| crystal | symmetry | system | theory | remark | result |
|---|---|---|---|---|---|
| C4H10Se | P2_1 | - | r²SCAN+D3(BJ) | - | atomic volume 9.3 Å³ per atom |
| RbKMnF6 | F-43m | moments aligned in the same direction | evGW@r²SCAN | - | calculated electronic band gap 9.47 eV |
| Ba2YInAg2S2Se4 | C2/m | - | DFT (r2SCAN) | - | calculated direct band gap 0.949 eV |
| SrAg3Ga | I4mm | on the lattice of SrZn3Ga | WC | - | DOS within ~0.2 eV of EF 0.449 states/eV per atom |
| CaCuCl6 | R-3 | - | vdW-DF-C09 | doubtful: the run may have ended in a false, metastable or unconverged electronic or spin state | maximum site-projected spin moment 0.001 μ_B |
| Al4BP5 | I-4m2 | - | DFT (PBEsol) | - | second-order elastic constant C13 70.66 GPa; second-order elastic constant C33 166.8 GPa; second-order elastic constant C44 63.58 GPa; polycrystalline Poisson's ratio ν (Hill average) 0.271; theoretical Vickers hardness (Hv, empirical model) 7.843 GPa; vL (polycrystal) 8.212 km/s |
| Ir2NiSi2 | P3m1 | - | PET-OMat-S (machine-learned potential) | - | second-order elastic constant C44 52.80 GPa; polycrystalline Poisson's ratio ν (Hill average) 0.432; vL (polycrystal) 4.444 km/s; polycrystalline shear wave velocity 1.541 km/s; θD^el 210.5 K |
| HfPdAu6 | C2/m | C2/m-ordered, unlike-pair fraction 50% | DFT (r2SCAN) | - | DOS within ~0.4 eV of EF 0.394 states/eV per atom |